Simulation summary

[r2SCAN] LaCuOTe (P4/nmm): EFG tensor eigenvalue Vzz for Te = 3.24 ×10²¹ V/m², η of the EFG at Te = 0.00
[r2SCAN] YPuO2Te (I4mm): EFG tensor eigenvalue Vzz for Y = 7.92 ×10²¹ V/m², η of the EFG at Y = 0.00, EFG tensor eigenvalue Vzz for O = -0.97 ×10²¹ V/m², η of the EFG at O = 0.24, magnitude of the O quadrupole coupling constant = 0.602 MHz, highest pure quadrupole resonance frequency of oxygen = 0.179 MHz
[r2SCAN] Cu1 Rh2 Zn1 (C2/m): EFG tensor eigenvalue Vzz for Rh = -5.49 ×10²¹ V/m², η of the EFG at Rh = 0.00, EFG tensor eigenvalue Vzz for Cu = -2.80 ×10²¹ V/m², η of the EFG at Cu = 0.47, magnitude of the Cu quadrupole coupling constant = 14.9 MHz, highest pure quadrupole resonance frequency of copper = 7.71 MHz
[r2SCAN] Ba5 F2 N4 Nb1 (Amm2): EFG tensor eigenvalue Vzz for Nb = 0.30 ×10²¹ V/m², η of the EFG at Nb = 0.71, magnitude of the Nb quadrupole coupling constant = 2.30 MHz, highest pure quadrupole resonance frequency of niobium = 0.367 MHz, EFG tensor eigenvalue Vzz for F = -1.55 ×10²¹ V/m², η of the EFG at F = 0.37